formula	space group	system	method	remark	result
amorphous Ga2O3	-	O atom (bonded to 3 Ga; 2.74 Å from the defect) at interstitial H (charge -1; as H on metal; nearest metals Ga at 1.6 Å, Ga at 1.9 Å, Ga at 2.8 Å, Ga at 2.9 Å and Ga at 2.9 Å)	HSE06 on r²SCAN geometries	such values missed their lab check; a learned potential made the glass; usually not the lowest form at this charge	quadrupole coupling C_Q of ¹⁷O 5.18 MHz
a-In–Ga–Zn–O with cation ratio In:Ga:Zn = 4:2:3	-	O atom (bonded to 1 In, 1 Ga and 2 Zn; 3.30 Å from the defect) at an O vacancy (charge 0; the missing O was bonded to 3 In and 1 Zn; nearest metals In at 1.8 Å, Zn at 1.8 Å, In at 2.5 Å, In at 3.1 Å and Zn at 3.6 Å)	r2SCAN	such values missed their lab check; a learned potential made the glass	quadrupole coupling C_Q of ¹⁷O -2.20 MHz; field-gradient asymmetry η 0.77
the aqueous equilibrium [Ca(H2O)9]²⁺ + HO2⁻ ⇌ [Ca(HO2)(H2O)6]⁺ + 3 H2O	-	ligand, in any protonation state: peroxide	ωB97M-V/C-PCM//B3LYP-D4 with no outer waters	the same calculation in ωB97M-V/SMD missed its lab check	log10 of the binding constant at 25 °C 13.2
AlN	P63mc, hexagonal	ordered B-for-Al substitution (1 per 8 Al sites), WZ structure, P3m1 Al7BN8 cell, charge state q = 0, tension ∥ [0001], other σij = 0	RPBE	not checked against measurements; earlier instabilities weren't tested	change in the ideal tensile strength from the pure host's -30.7 %